Computed values

1. FeCo2Ga (space group Cmmm): PBEsol longest Fe–neighbour distance in the first coordination sphere 2.455 Å
2. NiAl2 (space group P-3m1): r2SCAN density of states N(E) averaged over approximately E_F ± 0.2 eV 0.390 states/eV per atom
3. Ti4V4CN7 (space group Amm2): r2SCAN+rVV10 (remark: doubtful) density of states N(E) averaged over approximately E_F ± 0.4 eV 0.500 states/eV per atom, degree of spin polarisation around E_F 25.52 %, maximum local spin moment 1.441 μB
4. InGaSeTe (space group R3m), biaxially strained by +0.5% in the (0001) plane: PBE+D3(BJ) V/N 30 Å³/atom
5. InScZnO4 (space group R3m), -1.6% biaxial strain in the (11-20) plane: PBEsol energy difference ΔE with respect to the unstrained lattice 4.303 meV/atom, ⟨σ_∥⟩ (tension positive) -3.196 GPa
6. MoW3S6Se2 (space group Cm), uniaxially strained by +1.6% along [001]: rev-vdW-DF2 direction-averaged hole mass m_h (harmonic mean) 0.668 m₀
7. FeNiB (space group Fmmm): LDA (VWN) density of states N(E) averaged over approximately E_F ± 0.2 eV 0.955 states/eV per atom, degree of spin polarisation around E_F -15.52 %, maximum local spin moment 1.248 μB
8. CrS2 (space group Pa-3): PBEsol density of states N(E) averaged over approximately E_F ± 0.4 eV 0.296 states/eV per atom, degree of spin polarisation around E_F -81.75 %, maximum local spin moment 2.278 μB